DFT results

Formula & Symmetry & Functional & Local magnetic moment on Gd excluding the Tm 4f moments [μ_B] \\
\hline
F$_8$GdLi$_2$Tm & I-4, #82 & r²SCAN & 6.87 \\